* Be₄Mn₂As₂Te₃ (space group I4̄m2, no. 119): r2SCAN+rVV10 magnetic moment per atom 0.00 μ_B/atom
* AuGaSn (space group P4/nmm): r²SCAN bulk modulus B0 79 GPa
* LiBC₂ (space group Cmmm, no. 65): r²SCAN volume 8.4 Å³ per atom
* PbCs₂F₆ (space group P3̄m1, no. 164): HSE06 calculated Eg 5.94 eV
* CsMnVF6 (space group Imma): r²SCAN calculated Eg (direct) 1.05 eV
* LaCsS₂ (space group P6₃/mmc, no. 194): r2SCAN+rVV10 density 4.33 g/cm³, energy above the lowest-energy combination of other phases -130 meV/atom, E_coh 4.97 eV per atom
* Zn₂Pd₃Sr₂Na (space group Cmcm, no. 63): r²SCAN shear modulus G 19 GPa, Young's modulus E 51 GPa
* FeSbSe₃ (space group R3m, no. 160): r2SCAN+rVV10 maximum magnetic moment on an individual atom 3.42 Bohr magnetons, magnetisation μ0M 0.00 T
* InAgLa₂Se₃S₂ (space group Cmc2₁, no. 36): HSE06 calculated Eg (direct) 0.99 eV
* Cu₅Ge₂S₇ (space group C2, no. 5): PBE volume 18.6 Å³ per atom
* SnMn (space group P6₃/mmc, no. 194): PBE density 7.17 g/cm³, energy above the lowest-energy combination of other phases 164 meV/atom, E_coh 3.38 eV per atom, DOS at EF 0.69 per eV per atom
* Rb₃SeBr (space group R3̄m, no. 166): r²SCAN volume 46.6 Å³ per atom